transition-state theory on optB88-vdW//r2SCAN+rVV10 predicts that the reaction [C3H7O]* + MoO2Cl2 → Cl* + [C3H7O]MoO2Cl at a full inhibitor layer of isopropanol (bound by iPrOH → C3H7O* + ½ H2; 5.0 per nm²), less one molecule per cell, on TiN(100) (clean surface) (lateral cell area 1.78 nm², under 10 Pa of gas) (remark: not checked against measurements; in the adsorbed product the ligand only bridges to the surface; with estimated vibrations) has a log10(net TOF / s⁻¹) at 250 °C, without competing reactions of 4.2, a log10(net TOF / s⁻¹) at 400 °C, without competing reactions of 4.1 and a log10(net TOF / s⁻¹) at 550 °C, without competing reactions of 3.7.

transition-state theory on rev-vdW-DF2//r2SCAN+rVV10 gives the reaction Ru(EtCp)2 → C14H17Ru* + H* (by C-H scission; Ru(EtCp)2 = bis(ethylcyclopentadienyl)ruthenium) at a full inhibitor layer of 1-hexene (bound by BuCHCH2 → C6H11* + ½ H2; 2.7 per nm²), less one molecule per cell, on clean Cu(111) surface (lateral cell area 1.48 nm², under 10 Pa of gas) (remark: not checked against measurements; an unconfirmed saddle; assumes that the H is carried off; with estimated vibrations) a log10(net TOF / s⁻¹) at 150 °C, without competing reactions of -3.1, a log10(net TOF / s⁻¹) at 250 °C, without competing reactions of -2.6 and a log10(net TOF / s⁻¹) at 350 °C, without competing reactions of -2.2.

transition-state theory on r2SCAN+rVV10 predicts that the reaction O-H* + Hf(NMe2)4 → O-Hf(NMe2)3* + HNMe2 (Hf(NMe2)4 = tetrakis(dimethylamido)hafnium) at a full inhibitor layer of benzotriazole (bound by benzotriazole + OH* → C6H4N3* + H2O; 4.2 per nm²) on a-HfO₂ with a surface OH coverage of 6.7 per nm² (lateral cell area 1.19 nm², under 10 Pa of gas) (remark: not checked against measurements; a higher saddle may lie on the way; a surface atom is drawn up, over an unknown barrier; an unconfirmed saddle; one patch of a glass that a learned potential made; with estimated vibrations) has a log10 of the prefactor of the reaction from the adsorbed state in s⁻¹ at 250 °C of 9.9 and a log10 k_fwd (k_fwd in s⁻¹, adsorbed reactant) at 250 °C of -22.6.

r2SCAN+rVV10 predicts that the reaction MoCl5 → MoCl4* + Cl* at a full inhibitor layer of (dimethylamino)dimethyl(3,3,3-trifluoropropyl)silane (bound by SiMe2(C2H4CF3)(NMe2) → SiC6H13NF3* + CH3*; 1.3 per nm²), less one molecule per cell, on clean W(110) surface (1.48 nm² periodic slab model) (remark: an unconfirmed saddle) has a Mo–Cl distance between the reacting atoms in the transition state of 2.41 angstrom, a Mo–W distance between the reacting atoms in the transition state of 3.86 angstrom and a Cl–W distance between the reacting atoms in the transition state of 3.61 angstrom.

transition-state theory on rev-vdW-DF2//r2SCAN+rVV10 predicts that TiBr4 adsorbed on a full inhibitor layer of (dimethylamino)trimethylsilane (bound by SiMe3(NMe2) + H* → SiC3H9* + C2H7N; 2.8 per nm²) on a-SiO₂ with a surface OH coverage of 4.1 per nm² (lateral cell area 1.45 nm², under 10 Pa of gas) (remark: not checked against measurements; one patch of a glass that a learned potential made; the slab has a lower form; with estimated vibrations) has a log₁₀ of the equilibrium fractional surface coverage of the undissociated molecule at 400 °C, reactions excluded of -10.8.

transition-state theory on r2SCAN+rVV10 predicts that the reaction Ru(EtCp)2 → C14H17Ru* + H* (by C-H scission, on the surface's metal atoms; Ru(EtCp)2 = bis(ethylcyclopentadienyl)ruthenium) at a full inhibitor layer of (dimethylamino)trimethylsilane (bound by SiMe3(NMe2) → SiC3H9* + C2H6N*; 1.1 per nm²), less one molecule per cell, on Ru(0001), with a quarter layer of O in hcp hollows (2×2) (1.76 nm² cell, gas at 10 Pa) (remark: not checked against measurements; with estimated vibrations) has an Arrhenius activation energy at 250 °C, relative to the adsorbed state of 0.45 eV, a log10 of the prefactor of the reaction from the adsorbed state in s⁻¹ at 250 °C of 13.1, a log10 k_fwd (k_fwd in s⁻¹, adsorbed reactant) at 250 °C of 8.8, a log10 of the reverse rate constant in s⁻¹ at 250 °C of 10.6 and a log10 of the probability of reaction per gas-surface collision at 250 °C of 0.0.

transition-state theory on rev-vdW-DF2//r2SCAN+rVV10 predicts that the reaction N-H* + MoCl5 → N-MoCl4* + HCl at a full inhibitor layer of butanethiol (bound by BuSH + NH2* → C4H9S* + NH3; 3.4 per nm²), less one molecule per cell, on Si(100)(2×1) saturated with one NH₂/H pair per dimer (all NH₂ on one side of the row) (lateral cell area 1.18 nm², under 10 Pa of gas) (remark: not checked against measurements; from a constrained structure, not a true saddle; the products lie above the transition state; with estimated vibrations) has a log10(net TOF / s⁻¹) at 250 °C, without competing reactions of 0.4, a log10(net TOF / s⁻¹) at 400 °C, without competing reactions of -0.1 and a log10(net TOF / s⁻¹) at 550 °C, without competing reactions of -0.5.

transition-state theory on rev-vdW-DF2//r2SCAN+rVV10 predicts that the reaction Hf(NMe2)4 → C8H23HfN4* + H* (by C-H scission, on the surface's metal atoms; Hf(NMe2)4 = tetrakis(dimethylamido)hafnium) at a full inhibitor layer of aniline (bound by aniline → C6H6N* + ½ H2; 3.9 per nm²) on Mo(110) with a (2×1) array of threefold-coordinated O adatoms at a coverage of 0.5 ML (lateral cell area 1.82 nm², under 10 Pa of gas) (remark: not checked against measurements; the inhibitors move aside, over an unknown barrier; with estimated vibrations) has an Arrhenius activation energy at 250 °C, relative to the adsorbed state of 1.64 eV, a log10 k_fwd (k_fwd in s⁻¹, adsorbed reactant) at 250 °C of -8.0 and a log10 of the probability of reaction per gas-surface collision at 250 °C of -21.8.